DFT results

- zinc-blende aluminium phosphide in F$\bar{4}$3m, O$_{\mathrm{P}}$ defect, charge state +1, O relaxed off-center: HSE06 hybrid DFT O–Al distance for the 3 nearest Al atoms among the neighbors of O and of its initial site 1.93 Å, O–Al bond-stretching force constant k (3 closest Al among the neighbours of O and of its original site) 3.3 eV/Å², O–Al distance (4th nearest Al among the neighbors of O and of its original site) 3.44 Å, O–Al stretching force constant for the 4th nearest Al among the neighbors of O and of its initial site -0.7 eV/Å²